Computed values

According to r²SCAN, Cl₄CuRb₂ (No. 64) has a maximum on-site magnetic moment of 0.58 μ_B, a volume magnetization μ_0M of 0.06 T and an energy by which FM order is favored over the best competing order of 0.0 meV per magnetic atom. At the r²SCAN level, Co₂NbSc (No. 225) shows an atomic volume of 14.9 Å^3/atom. At the HSEsol level, BaIn2Te4 (Cccm) shows a theoretical E_g of 1.66 eV. According to r²SCAN, Mn2CoCuSb2 (I-42d) has an atomic volume of 17.5 Å^3/atom. According to GGA-PBE, LiFeF6 (R-3) has an atomic volume of 12.8 Å^3/atom. According to HSE06, cubic Cl₃CsGe (No. 221) has a theoretical minimum direct band gap of 1.26 eV. According to HSE06, AsNa₂Rb (No. 225) has a theoretical minimum direct band gap of 1.15 eV. According to optB86b-vdW, PdSe2Br6 (P-1) (remark: the crystal is unstable) has an energy required to release solid Br of 0.00 eV per Br atom. According to r²SCAN+rVV10, AsO₄Sb (No. 11) has a density of 4.94 g cm⁻³, an energy relative to competing phases of 30 meV atom⁻¹ and a cohesive energy E_c of 4.29 eV atom⁻¹. At the HSE06 level, Na2ZnSiS4 (I-4) shows a theoretical minimum direct band gap of 4.43 eV, a density of 2.47 g cm⁻³ and an energy relative to competing phases of 14 meV atom⁻¹. According to r²SCAN, AcLaO₈Ta₂ (No. 82) has a total magnetic moment per atom of 0.00 μB per atom. According to r²SCAN, Al₂Fe₁₅Y₂ (No. 166) has a maximum on-site magnetic moment of 2.80 μ_B, a volume magnetization μ_0M of 1.61 T, a Fermi-level spin polarization magnitude of 41 % and an energy by which FM order is favored over the best competing order of 116 meV per magnetic atom. At the GGA-PBE level, Co₂Sb₂TaV (No. 122) shows an atomic volume of 17.3 Å^3/atom. According to r²SCAN, AgSiF6 (P21) has a density of 3.21 g cm⁻³, an energy relative to competing phases of 38 meV atom⁻¹ and a cohesive energy E_c of 4.17 eV atom⁻¹. According to r²SCAN, CdI2-type VI2 (P-3m1) has an atomic volume of 34.2 Å^3/atom. At the HSE06 level, F₆K₂LiRh (No. 225) shows a theoretical minimum direct band gap of 4.45 eV. According to r²SCAN, Sc2TcO5 (C2/m) has a maximum on-site magnetic moment of 1.15 μ_B, a volume magnetization μ_0M of 0.00 T and an energy by which FM order is favored over the best competing order of -231 meV per magnetic atom. At the r²SCAN+U level, CoFeLaO₆Sr (No. 11) shows a total magnetic moment per atom of 0.60 μB per atom. According to PBEsol+U+V, betaII-Li₂MnO₄Si (element: Mn) has a mean linear-response U of 6.44 eV, a mean linear-response V (metal–ligand) of 0.98 eV and a d character of the VBM (PBEsol+U+V) of 21 %. At the r²SCAN level, Ni3Sn-type AlLa₃ shows a density of 5.95 g cm⁻³, a cohesive energy E_c of 4.11 eV atom⁻¹ and an electronic density of states at the Fermi level N(E_F) of 1.15 per eV per atom. Experiment gives it a density of 5.971 g/cm³ (hexagonal, X-ray density). At the HSE06 level, H₅NiSr₂ (No. 31) shows a theoretical E_g of 1.82 eV. According to r²SCAN, GaIr₂Pa (No. 194) has a total magnetic moment per atom of 0.00 μB per atom. At the GGA-PBE level, Cs2NaI (R-3m) shows a theoretical E_g of 0.00 eV. At the r²SCAN+rVV10 level, Ba₄CdHgP₄ (No. 8) shows a density of 5.41 g cm⁻³, an energy relative to competing phases of 7 meV atom⁻¹ and a cohesive energy E_c of 3.57 eV atom⁻¹. At the HSE06 level, BeO₆P₂ (No. 192) shows a theoretical E_g of 7.69 eV. At the r²SCAN level, MgPd2Si2 (I4/mmm) shows an E_f of -0.49 eV atom⁻¹. At the r²SCAN level, Mg₄P₂Te (No. 227) shows an atomic volume of 24.7 Å^3/atom. According to rev-vdW-DF2, Br₅NaTeY₂ (No. 6) has a total magnetic moment per atom of 0.00 μB per atom. At the r²SCAN level, CuLiLu₂Se₄ (No. 166) shows an atomic volume of 22.3 Å^3/atom. According to r²SCAN, MoZn₇ (No. 225) (no spin) has an atomic volume of 14.3 Å^3/atom. According to GGA-PBE, Li6Sn (R-3m) has a theoretical E_g of 0.00 eV. According to r²SCAN+rVV10, InTe-I has a total magnetic moment per atom of 0.00 μB per atom.